First-principles data

| crystal | space group | method | remark | energy relative to the composition-weighted average of ZrTa₂C and ZrTa₂B in their Cmmm forms [meV atom⁻¹] |
|---|---|---|---|---|
| Zr₃Ta₆BC₂ | C2/m, no. 12 | AM05 | doubtful: it includes the strain energy of another functional's geometry | -5.877 |